Hf2Zr3C2N3 (I4/mmm), (110) surface, 6.9 Å film / HSE12s (remark: doubtful: it includes the strain energy of another functional's geometry) / surface formation energy 1.69 J/m2
In4Al3As6Sb (Cm) / HSE06 / calculated maximum bandgap in the neighbourhood of the Fermi energy 0.835 eV / calculated HOMO-LUMO energy gap ΔE_HL 0.835 eV
Si4CGe3(100) slab (I-42m), 5.2 Å film / HSE06 (remark: doubtful: it includes the strain energy of another functional's geometry) / surface formation energy 1.35 J/m2
Ga2PtNiMo12 (Fm-3) / r2SCAN / formation enthalpy -0.10 eV atom⁻¹